crystal	space group	theory	result
Hf2Br6Cl	P-1	HSE	calculated VBM–CBM gap 1.12 eV
monoclinic ordered Cs0.4Rb0.6ScO2	C2/m	r2SCAN+rVV10	enthalpy of formation -2.96 eV atom⁻¹
cubic NiYSb	F-43m	HSE	calculated minimum direct band gap 1.50 eV
baddeleyite-type scandium oxyfluoride	-	HSE	calculated VBM–CBM gap 6.40 eV